DFT results

At the r2SCAN+rVV10 level, the etch step CH2F2(g) → CH2F (on 1 O) + F (on 1 Zr) (CH2F2 breaking its C-F bond) on bare monoclinic ZrO2(-111) (1.33 nm² cell) (remark: charges from the smooth valence density) shows a Bader charge on the reacting Zr in the TS of 2.69 e, a Bader charge on the reacting O in the TS of -1.20 e, a Bader charge on the reacting C in the TS of 0.85 e and a Bader charge on the reacting F in the TS of -0.69 e.